With r2SCAN+rVV10, we obtain for orthorhombic CsAuP (space group Cmce) a ρ of 6.64 g/cm³, an energy above the convex hull of competing phases of -34 meV atom⁻¹ and a cohesive energy of 3.30 eV per atom.

Calculations on trigonal Lu2B (space group P-3m1) with r2SCAN yield a ρ of 10.21 g/cm³, an energy above the convex hull of competing phases of 68 meV atom⁻¹, a cohesive energy of 5.27 eV per atom and a N(EF) of 0.58 per eV per atom.

Calculations on half-Heusler niobium iron antimonide with PBE yield a ρ of 8.50 g/cm³, an energy above the convex hull of competing phases of -131 meV atom⁻¹ and a cohesive energy of 5.21 eV per atom.

With r2SCAN, we obtain for cubic Sc3CBi (space group Pm-3m) a ρ of 6.21 g/cm³ and a N(EF) of 0.64 per eV per atom.

With r2SCAN+rVV10, we obtain for trigonal K3H (space group P-3m1) a ρ of 1.08 g/cm³, an energy above the convex hull of competing phases of 50 meV atom⁻¹, a cohesive energy of 1.38 eV per atom and a N(EF) of 0.38 per eV per atom.

With r2SCAN, we obtain for Th2Au2Cd (space group P4/mbm) a ρ of 12.61 g/cm³, an energy above the convex hull of competing phases of -27 meV atom⁻¹, a cohesive energy of 4.58 eV per atom and a N(EF) of 0.67 per eV per atom.

Calculations on orthorhombic In2(NO2)Cl5 (space group Amm2) with rev-vdW-DF2 yield a ρ of 3.21 g/cm³.

Calculations on trigonal Rb2BiS2F (space group P-3m1) with r2SCAN+rVV10 yield a ρ of 4.89 g/cm³, an energy above the convex hull of competing phases of 4 meV atom⁻¹ and a cohesive energy of 3.47 eV per atom.